Simulation summary

EAM (force field) run on NiAg (R-3m) finished: Voigt–Reuss–Hill shear modulus = 37.02 GPa, Hill-averaged Young's modulus = 101.2 GPa, c11 = 189.7 GPa, c12 = 100.7 GPa, c13 = 90.67 GPa, c33 = 200.2 GPa
MACE-MPA-0 (machine-learned potential) run on TiSi3C4 (P3m1) finished: Voigt–Reuss–Hill shear modulus = 102.6 GPa, Hill-averaged Young's modulus = 261.0 GPa, c11 = 360.1 GPa, c12 = 132.3 GPa, c13 = 97.18 GPa, c33 = 345.4 GPa
SevenNet-l3i5 (machine-learned potential) run on HfMoSi2 (Pmm2) (remark: doubtful: it relaxed to a cell whose proportions differ from the given one's by over 8%) finished: Voigt–Reuss–Hill shear modulus = 61.95 GPa, Hill-averaged Young's modulus = 162.3 GPa, Poisson's ratio (Voigt–Reuss–Hill average) = 0.310, longitudinal sound velocity v_l (polycrystalline) = 5.191 km s⁻¹, polycrystalline transverse sound velocity = 2.724 km s⁻¹, θ_D^el = 356.7 K
PET-OMat-S (machine-learned potential) run on TaCu (R-3m) finished: Voigt–Reuss–Hill shear modulus = 28.06 GPa, Hill-averaged Young's modulus = 79.65 GPa, relative energy E_rel (reference: P63/mmc structure) = -356.9 meV atom⁻¹, Poisson's ratio (Voigt–Reuss–Hill average) = 0.419, longitudinal sound velocity v_l (polycrystalline) = 3.935 km s⁻¹, polycrystalline transverse sound velocity = 1.468 km s⁻¹
PET-OMAD-S (machine-learned potential) run on Al4P2BiSb (Pmm2) finished: Voigt–Reuss–Hill shear modulus = 29.56 GPa, Hill-averaged Young's modulus = 76.45 GPa
MACE-MPA-0 (machine-learned potential) run on Zr2CuAuIn (Cmmm) finished: Voigt–Reuss–Hill shear modulus = 32.97 GPa, Hill-averaged Young's modulus = 89.21 GPa
PET-OMat-S (machine-learned potential) run on IrCo2Ni (P3m1) finished: Voigt–Reuss–Hill shear modulus = 104.0 GPa, Hill-averaged Young's modulus = 269.0 GPa, c11 = 386.9 GPa, c12 = 153.8 GPa, c13 = 127.7 GPa, c33 = 368.4 GPa
rigid-ion Morse (force field) run on ZrGeO4 (Pmn21) finished: Voigt–Reuss–Hill shear modulus = 120.7 GPa, Hill-averaged Young's modulus = 315.2 GPa
GGA-PBEsol run on YH3 (Pm-3m) finished: Voigt–Reuss–Hill shear modulus = 13.66 GPa, Hill-averaged Young's modulus = 36.44 GPa, c11 = 102.3 GPa, c12 = 3.50 GPa, c44 = 3.45 GPa
rigid-ion Morse (force field) run on MnZrO3 (R3c) finished: Voigt–Reuss–Hill shear modulus = 93.07 GPa, Hill-averaged Young's modulus = 237.5 GPa, Poisson's ratio (Voigt–Reuss–Hill average) = 0.276, longitudinal sound velocity v_l (polycrystalline) = 7.591 km s⁻¹, polycrystalline transverse sound velocity = 4.223 km s⁻¹, θ_D^el = 605.7 K
MEAM (force field) run on MnCo7 (P4/mmm) finished: Voigt–Reuss–Hill shear modulus = 60.16 GPa, Hill-averaged Young's modulus = 163.5 GPa, c11 = 216.6 GPa, c12 = 181.0 GPa, c13 = 181.3 GPa, c33 = 216.7 GPa
MACE-MPA-0 (machine-learned potential) run on NiCuAl2 (P4/mmm) finished: Voigt–Reuss–Hill shear modulus = 50.84 GPa, Hill-averaged Young's modulus = 136.8 GPa, c11 = 182.1 GPa, c12 = 128.6 GPa, c13 = 136.2 GPa, c33 = 162.5 GPa
EAM (force field) run on Fe2PtPd9 (P4/mmm) finished: Voigt–Reuss–Hill shear modulus = 59.64 GPa, Hill-averaged Young's modulus = 162.7 GPa, c11 = 248.8 GPa, c12 = 176.9 GPa, c13 = 176.4 GPa, c33 = 242.0 GPa
PET-OMAD-S+D3(BJ) (machine-learned potential) run on Al4Se3S (P3m1) finished: Voigt–Reuss–Hill shear modulus = 12.96 GPa, Hill-averaged Young's modulus = 34.94 GPa, c11 = 91.82 GPa, c12 = 31.39 GPa, c13 = 16.92 GPa, c33 = 50.17 GPa
PBE+D3(BJ) run on ZrSSe (C2/m) finished: Voigt–Reuss–Hill shear modulus = 26.76 GPa, Hill-averaged Young's modulus = 64.56 GPa
GGA-PBEsol run on Sr2TiPbO6 (Fm-3m) finished: Voigt–Reuss–Hill shear modulus = 73.81 GPa, Hill-averaged Young's modulus = 190.7 GPa, c11 = 284.9 GPa, c12 = 86.45 GPa, c44 = 60.45 GPa
SevenNet-l3i5 (machine-learned potential) run on GdGa2AlO6 (Cm) finished: Voigt–Reuss–Hill shear modulus = 51.69 GPa, Hill-averaged Young's modulus = 136.3 GPa, Poisson's ratio (Voigt–Reuss–Hill average) = 0.319, longitudinal sound velocity v_l (polycrystalline) = 5.862 km s⁻¹, polycrystalline transverse sound velocity = 3.022 km s⁻¹, θ_D^el = 436.3 K
PET-MAD-S 1.6 (machine-learned potential) run on InGaBSb3 (Imm2) finished: Voigt–Reuss–Hill shear modulus = 30.65 GPa, Hill-averaged Young's modulus = 78.13 GPa, Poisson's ratio (Voigt–Reuss–Hill average) = 0.275, theoretical Vickers hardness (H_v, empirical model) = 4.628 GPa, longitudinal sound velocity v_l (polycrystalline) = 4.119 km s⁻¹, polycrystalline transverse sound velocity = 2.296 km s⁻¹
MACE-MPA-0 (machine-learned potential) run on PtNi3Ge2Si2 (Pm) finished: Voigt–Reuss–Hill shear modulus = 60.47 GPa, Hill-averaged Young's modulus = 159.2 GPa
DFT-LDA run on Sn3P4 (P63/m) finished: Voigt–Reuss–Hill shear modulus = 14.42 GPa, Hill-averaged Young's modulus = 39.05 GPa, c11 = 61.17 GPa, c12 = 38.41 GPa, c13 = 29.17 GPa, c33 = 86.46 GPa
PET-OMat-S (machine-learned potential) run on As2FeAlO6 (R3m) finished: Voigt–Reuss–Hill shear modulus = 30.75 GPa, Hill-averaged Young's modulus = 82.86 GPa
Stillinger-Weber (force field) run on Zn5S3SeTe (C2221) finished: Voigt–Reuss–Hill shear modulus = 28.54 GPa, Hill-averaged Young's modulus = 76.59 GPa, highest Γ-point phonon frequency of the simulation cell = 451.6 cm-1, energy difference ΔE with respect to the Imm2 ordered configuration = 0.823 meV atom⁻¹
GFN1-xTB (tight binding) run on zinc blende InP (F-43m) finished: Voigt–Reuss–Hill shear modulus = 25.82 GPa, Hill-averaged Young's modulus = 68.76 GPa, c11 = 91.21 GPa, c12 = 56.41 GPa, c44 = 33.65 GPa, Poisson's ratio (Voigt–Reuss–Hill average) = 0.332 [observed: shear modulus 33 GPa, Young's modulus 89 GPa, C11 102.2 GPa (zinc-blende, single crystal, 298 K, average of three measurements, ultrasound velocity), C12 57.6 GPa (single crystal, 298 K), C44 45.6 GPa (298 K), Poisson's ratio 0.369 (zincblende, 300 K, stress and strain within {111} plane; derived from measured elastic constants, ultrasonic wave velocity)]
PET-MAD-S 1.6 (machine-learned potential) run on ZrGe2N4 (R3m) finished: Voigt–Reuss–Hill shear modulus = 85.03 GPa, Hill-averaged Young's modulus = 223.2 GPa, c11 = 333.7 GPa, c12 = 160.6 GPa, c13 = 128.2 GPa, c33 = 293.7 GPa